MoSeTe [P3̄m1], 2D sheet, 3 ML by LDA (remark: doubtful) -> ionization energy 4.91 eV
SrHBr [P4/nmm], neutral Br vacancy, 24-atom cell, from the pure elements by r²SCAN -> formation energy 4.38 eV
chalcopyrite CuInSe₂ [I4̄2d], (110) facet, 8.2 Å slab by GGA-PBE -> computed smallest direct gap 0.686 eV; vs experimental value: bulk CuInSe2 (chalcopyrite, I-42d): band gap 1.05 eV
PtS₂ [P3̄m1], 2D sheet, 3 ML by HSE -> computed smallest direct gap 1.734 eV
Pt₂NiCd [C2/m], (010) facet, 8.3 Å slab by LDA -> density of states within about 0.2 eV of the Fermi level 1.432 states/eV per atom
Sb₄S₃Te₃ [P1̄], neutral Sb vacancy (V_Sb) (site 2 of 2), pure-element reservoirs, 30-atom supercell by MACE-MPA-0 (machine-learned potential) -> formation energy 0.68 eV
CoAl₂ [P3̄m1] by PET-OMat-S (machine-learned potential) -> formation energy -0.02 eV/atom
LaTe [I4/mmm] by WC -> density of states within about 0.4 eV of the Fermi level 0.619 states/eV per atom
Cd₄Te₃Se [P4̄3m], Te-site Bi (Bi_Te), dopant: Bi, 16.7% by GGA-PBE -> lattice constant a 6.513 Å, mean distance from the doped site to its 4 nearest neighbours 2.868 Å, change in volume per atom 0.902 %
1T-TiTe₂ [P3̄m1], ε_biaxial = -1.6%, strain plane (0001) by r²SCAN+rVV10 -> density of states within about 0.4 eV of the Fermi level 0.452 states/eV per atom
ZrTa₂C₃ [P3̄m1], (101̄0) facet, 11.0 Å slab by r²SCAN+SOC -> density of states within about 0.2 eV of the Fermi level 0.261 states/eV per atom
cubic ScN, (001) facet, 8.9 Å slab by GGA-PBEsol -> mean distance to the nearest neighbour 2.175 Å, distance between the film's outermost nuclei 6.609 Å, shortest distance between two atoms 2.165 Å
Ga2TeSe [Cm], sheet, 1 layer by PBE+D3(BJ) (remark: doubtful) -> ionization energy 5.30 eV
hexagonal Na3Bi [P63/mmc] by GGA-PBEsol -> volume 30.5 Å³/atom
MgGe2ZnO4 [Cmmm] by RPBE (remark: doubtful: it includes the strain energy of another functional's geometry) -> formation energy -1.08 eV/atom
Pd₄Te₃SeS₄ [P1] by GGA-PBEsol -> density 6.710 g/cm³, mean distance to the nearest neighbour 2.366 Å, lattice constant a 5.844 Å, lattice constant b 5.939 Å, lattice constant c 7.242 Å, mean distance from Se to its 3 nearest neighbours 2.425 Å